Calculated properties

Crystal  Case  Functional  Result
α-cristobalite SiO2(101) with a single-silanol density of 4.9 nm⁻²  reaction O-Si(SiCl3)Cl2* + Me2NNH2 → O-Si(SiCl3)Cl(NHNMe2)* + HCl (co-reactant's ligand exchange; following O-H* + Si2Cl6 → O-Si(SiCl3)Cl2* + HCl; the grafted Si is bonded to one O of the surface; SiCl3 = trichlorosilyl), in-plane supercell area of 1.63 nm²  r2SCAN+rVV10  zero-point vibrational energy (ZPVE) correction to the adsorption energy prior to reaction 0.08 eV; ΔZPE (separated reactants → separated products) -0.09 eV
clean Ge(111)-2×2 with adatoms  reaction AlCl3(g) → AlCl2* + Cl* (dissociative adsorption; AlCl2 goes to the Ge rest atom and Cl to the Ge adatom) at an adatom and the nearest rest atom (bare Ge and bare Ge), 1.66 nm² cell  r2SCAN+rVV10  ZPE contribution to the adsorption energy of the precursor state before reaction 0.02 eV; ZPE contribution to the overall reaction energy, from the separated reactants to the product 0.02 eV